Simulation summary

Task: estimate the r2SCAN result for the Se_S defect (site 4 of 6) in a sheet of Sb₃AsS₆ (1 in 18) (remark: doubtful: it relaxed to a cell whose proportions differ from the given one's by over 8%).
Answer: CBM depth below vacuum 4.3 eV

Task: estimate the HISS result for the (010) face of TiCu₃O₄ (space group #8) (5.9 Å film).
Answer: CBM depth below vacuum 6.4 eV

Q: What does PBEsol give for the (110) face of Cs₂NaTiF₆ (space group #225) (6.2 Å film)?
A: The CBM depth below vacuum is 1.8 eV.

Q: What does LDA give for the (112̄0) face of Cd₄HgSTe₄ (space group #160) (9.0 Å film)?
A: The CBM depth below vacuum is 4.4 eV.